* Mo(110) with one threefold-site O atom per two top-layer Mo atoms (2×1 periodicity), O atom (in O4Ru; bonded to Ru, and to 2 Mo of the surface) of reacted RuO4 (split into O3Ru (on Mo) and O (on Mo)), surface coverage 0.89 nm⁻²: r²SCAN+rVV10 (remark: other products may be lower) bond length O-Ru 1.95 Å, shortest bond length O-Mo (to the surface) 2.02 Å, longest bond length O-Mo (to the surface) 2.08 Å, height above the adsorbate-free surface's top heavy atom 0.5 Å
* β-gallium sesquioxide, substitutional N impurity at the O site, charge +1, on the O site with 3 Ga at 1.84 to 1.94 Å, atom: N with 1 O at 1.56 Å and 3 Ga at 1.96 to 2.04 Å, part of the defect: r²SCAN ΔSCF (remark: such values missed their lab check) core-level N 1s binding-energy shift (relative to N on O's site at charge -1) 4.08 eV, initial-state part of the N 1s shift (relative to N on O's site at charge -1) 3.94 eV, final-state (screening) part of the N 1s shift (relative to N on O's site at charge -1) 0.14 eV